First-principles data

Compound; Symmetry; Case; Theory; Remark; Result; observed
La₃Rh₇Au₂; C2/m, no. 12; neutral Rh-site vacancy (6-fold site), 36-atom cell, from the pure elements; DFT-r2SCAN; -; defect formation energy 2.22 eV; -
Y₃Zr₃TaN₈; R3̄m, no. 166; Nb on the Zr site, 1 in 12; SG4; doubtful: it includes the strain energy of another functional's geometry; energy of substitution 1.31 eV; -
gallium telluride; R3̄m, no. 166; -; HSE06+D3(BJ); -; theoretical band gap 0.54 eV; GaTe (layered, C2/m): band gap = 1.8 eV (0 K)
PtTa2S6; C2/m; -; r2SCAN+D3(BJ); -; DOS near E_F (about ±0.2 eV) 0.107 states/eV per atom; -
2H-gold(112̄0); -; 8.5 Å film; BLYP; -; E_vac − E_F 4.76 eV; Au (Fm-3m): work function = 5.1 eV (approximate value)
InGa₃B₄As₆Sb₂; P1, no. 1; -; DFT-r2SCAN; -; mean nearest-neighbour (NN) distance of gallium for a coordination number of 4 2.482 Å; -
cation-ordered rock-salt lithium orthoniobate; -; Y on the Nb site, 1 in 4; DFT-HSE06; -; energy of substitution 5.41 eV; -
ScHfN₂; P4/mmm, no. 123; Ti on the Hf site, 1 in 8; MACE-MPA-0 (machine-learned potential); -; energy of substitution 0.38 eV; -
ScCuIn(101̄0); P6̄2m, no. 189; 19.0 Å film; HISS; -; E_vac − E_F 3.80 eV; -
Ir2Ni4In2C; P4/mmm; neutral C vacancy, 36-atom cell; MS-PBEl; doubtful: the average over energy may be far from the value at the Fermi level itself, and can even change the other way; DOS near E_F (about ±0.4 eV) 0.709 states/eV per atom; -
Rb2VCl5Br; I4mm; -; SCAN+rVV10; -; "DOS near E_F (about ±0.4 eV) 0.320 states/eV per atom; degree of spin polarisation around E_F 99.30 %; largest single-site spin moment (m_max) 1.107 Bohr magnetons"; -
hcp silver(101̄1); -; 8.8 Å film; DFT-r2SCAN; -; γ_surf 0.97 J m⁻²; Ag (Fm-3m): mean surface energy = 1.14 J/m²
Ga₃AlAs₂Sb₂; Amm2, no. 38; -; BEEF-vdW; -; formation energy -0.24 eV/atom; -
TiCoP(010); Pnma, no. 62; 7.0 Å film; HSEsol; doubtful: it includes the strain energy of another functional's geometry; γ_surf 3.19 J m⁻²; -
Pt₄NiCu₄; I4/mmm, no. 139; -; DFT-r2SCAN; -; B_0 214 GPa; -
ZrTaMo₂S₈; Pmm2, no. 25; W on the Mo site (site 1 of 2), 1 in 4; BEEF-vdW; -; DOS near E_F (about ±0.4 eV) 0.515 states/eV per atom; -
NbGe; -; (001) slab, about 10 Å thick, with Mn for the outermost Nb; MS-PBEl; -; "DOS near E_F (about ±0.2 eV) 0.600 states/eV per atom; degree of spin polarisation around E_F -1.82 %; largest single-site spin moment (m_max) 3.650 Bohr magnetons"; -
Pd₂NiF₈(100); C2/m, no. 12; 4.5 Å film; LDA+SOC; "not the ground state; doubtful"; E_vac − E_F 7.49 eV; -
MgAl2O4 spinel; Fd-3m; -; SevenNet-l3i5 (machine-learned potential); -; B_0 182 GPa; bulk modulus = 194 GPa (spinel, K' fixed at 4, high-pressure X-ray diffraction)
Ca₂Pd₂Bi(100); P4/mbm, no. 127; 3.9 Å film; r2SCAN+rVV10+SOC; -; DOS near E_F (about ±0.2 eV) 0.513 states/eV per atom; -
MnGaB; Cmmm, no. 65; -; PBEsol+DMFT; -; "largest local d moment surviving at long times in the paramagnet 0.383 Bohr magnetons; largest instantaneous d-electron local moment 1.881 Bohr magnetons; quasiparticle mass renormalisation 1.496"; -
CdSn₂As₂; R3̄m, no. 166; Mg on the Cd site, 14.3% Mg; DFT-r2SCAN; -; "a 4.055 Å; unit-cell edge length c 25.92 Å; average distance from the impurity site to the 6 nearest atoms 2.870 Å; per-atom volume change ΔV/V_0 -0.312 %"; -
YNi₄Sn₆(100); I4̄2m, no. 121; 10.1 Å film; optPBE-vdW; doubtful: it includes the strain energy of another functional's geometry; γ_surf 0.86 J m⁻²; -
BaSr₅N₃H₃; P31m, no. 157; -; DFT-PBEsol; -; "transverse wave speed c_T in a polycrystalline solid 2.350 km/s; Debye temperature from elastic wave velocities 288.7 K"; -